At the PET-MAD-S 1.6+D3(BJ) (machine-learned potential) level, ordered K0.2Na0.8I (I4/mmm, #139) shows a lowest optical phonon at the zone centre (negative if imaginary) of 25.97 cm⁻¹.

At the HSE06 level, a (111) slab of Pd2P (palladium phosphide) (Fm-3m, #225) (film thickness 13.0 Å) (remark: doubtful: it includes the strain energy of another functional's geometry) shows a surface energy of 0.6 J/m2.

At the r2SCAN level, N_i^{0} in Y3Sc3IrTe2 (yttrium scandium iridium telluride) (P31m, #157) (27-atom host supercell) shows a largest shift of a host atom of 0.291 Å.

According to r2SCAN, a (010) slab of NbPd2 intermetallic (Immm, #71) (film thickness 5.9 Å) has a surface energy of 2.5 J/m2.

According to rVV10, HfZrPtSe6 (hafnium zirconium platinum selenide) (Cm, #8) has a bulk modulus of 36 GPa.

According to PBEsol, a neutral Mn vacancy in Mg2CrMn3S8 (R-3m) (28-atom cell, from the pure elements) has a formation energy of 2.3 eV.

According to HISS, CsKNaUCl6 (F-43m, #216) has a theoretical band gap of 3.3 eV.

According to r2SCAN, a neutral Mg-on-Ga antisite (5-fold site) in Sr2MgAg4Ga3 (P-4m2) (30-atom cell) has a mean outward shift of the defect site's first shell of neighbours of 0.153 Å and a largest shift of a host atom of 0.266 Å.

At the r2SCAN level, ordered NbMnRuAl0.5Ga0.5 (P-4m2, #115) (remark: doubtful: it includes the strain energy of another functional's geometry) shows an energy of mixing from NbMnRuGa and NbMnRuAl in the F-43m structure of -2.062 meV/atom.

According to r²SCAN+SOC, a (110) slab of Y3Au2Zn intermetallic (P4/mmm, #123) (film thickness 5.0 Å) has a work function of 3.4 eV.

At the r²SCAN+D3(BJ) level, a neutral Sn-on-Ta antisite in Ti3TaSn2 (P-3m1) (54-atom cell, from the pure elements) shows a formation energy of 1.2 eV.

At the LDA level, an atomically thin sheet of Sc2S3 (scandium sulfide) (P-3m1, #164) (3L) shows a hole mass (harmonic mean over directions) of 1.016 m_e.

At the r2SCAN level, Mo substituting for Ti in TiNi4Cu (F-43m) (1 in 4) shows a lattice constant a of 6.522 Å, a mean distance from the doped site to its 16 nearest neighbours of 2.727 Å and a change in volume per atom of -0.245 %.

According to HSEsol, a (001) slab of AgAl intermetallic (P21/m, #11) (film thickness 13.3 Å) (remark: doubtful) has a density of states within about 0.2 eV of the Fermi level of 0.217 states/eV per atom.

According to HSE06, Cr_S (site 2 of 3) in HfS3 (hafnium sulfide) (P21/m, #11) (1/24 substitution) has a theoretical gap between filled and empty levels of 0.000 eV, a net spin moment of the cell of 4 μB and a largest spin moment on one atom of 3.729 μB.

According to TM, Se_i^{0} in Y8PSe4S3 (R-3m, #166) (32-site supercell, all Δμ = 0 relative to the elemental phases) (remark: doubtful: it includes the strain energy of another functional's geometry) has a formation energy of 2.4 eV.

According to HSE06, Cu_i^{0} in Zn3Se2Te (P3m1, #156) (24-atom host supercell) has a theoretical widest gap near the Fermi level of 1.349 eV and a theoretical gap between filled and empty levels of 0.000 eV.

According to BEEF-vdW, a (110) slab of Ti2TaFe intermetallic (P4/mmm, #123) (film thickness 6.3 Å) has a work function of 4.4 eV.

At the HSEsol level, a (100) slab of SrAuCuGe2 (strontium gold copper germanide) (I-4m2, #119) (film thickness 4.3 Å) shows a theoretical band gap of 0.0 eV.

At the MACE-MPA-0 (machine-learned potential) level, Mg6Cd2Zn4Te3S9 (Pm) shows an energy of mixing from Mg3CdZn2S6 and Mg3CdZn2Te6 in the R3m structure of 74.95 meV/atom.

According to HSE06, ordered K1.5Na0.5FeO4 (P-3m1, #164) has a theoretical widest gap near the Fermi level of 3.304 eV, a theoretical gap between filled and empty levels of 3.304 eV and a largest spin moment on one atom of 1.476 μB.

According to HSE06, V_Sb^{0} (site 5 of 6) in InGaAl4Sb6 (indium gallium aluminum antimonide) (P1, #1) (24-site supercell, all Δμ = 0 relative to the elemental phases) (remark: doubtful: it includes the strain energy of another functional's geometry) has a formation energy of 3.3 eV.

According to MS0, the ordered Ba0.5Sr0.5 (10-10) surface (P-3m1, #164) (film thickness 14.7 Å) has a work function of 2.4 eV.

At the PBEsol level, Ag substituting for Zn in ZnPo (F-43m) (1 in 16) shows a theoretical gap between filled and empty levels of 0.000 eV.

According to PBEsol, a (10-11) slab of CaSn2Bi2 intermetallic (R-3m, #166) (film thickness 3.9 Å) has a surface energy of 0.6 J/m2.

According to HISS, In2GaBP4 (Pm) has a theoretical widest gap near the Fermi level of 1.255 eV and a theoretical gap between filled and empty levels of 1.255 eV.

At the HSE12s level, the (0001) surface of trigonal Na3InCl6 (P-31c) (6.2 Å film) shows an electron affinity of 2.3 eV.

According to PBEsol, a (100) slab of TaP (tantalum phosphide) (I41md, #109) (film thickness 9.9 Å) has a surface energy of 3.1 J/m2.

According to N12, the (100) surface of GaB2P3 (Imm2) (6.7 Å film) has an ionization energy of 5.3 eV.

According to PBEsol, Co2PdNi2 (I4/mmm) has a density of states within about 0.2 eV of the Fermi level of 1.056 states/eV per atom, a spin polarisation near the Fermi level of -70.24 % and a largest spin moment on one atom of 1.787 μB.

According to HSE06, a neutral Mn vacancy in CsMnF4 (P4/n) (24-atom cell) (remark: doubtful: the cell, or its vacuum, may be too small for this result) has a theoretical widest gap near the Fermi level of 2.928 eV and a theoretical gap between filled and empty levels of 2.928 eV.

According to rMGGAC, VIr3 intermetallic (P63/mmc, #194) has a density of states within about 0.4 eV of the Fermi level of 0.463 states/eV per atom.